DFT results

crystal, symmetry, case, method, calculated energy band gap [eV], experimental value
rutile TiO2, "P42/mnm, No. 136", +2.4% uniaxial strain along [001], GW (G0W0 from PBE), 2.91, "unstrained TiO2 (rutile, P42/mnm): band gap = 3.0 eV (bulk)"
CsLuTi2O6, "Amm2, No. 38", at 3 GPa, r2SCAN, 2.71, -